According to r²SCAN, Nb2V3Rh in P63/mmc has a theoretical band-gap energy of 0.00 eV.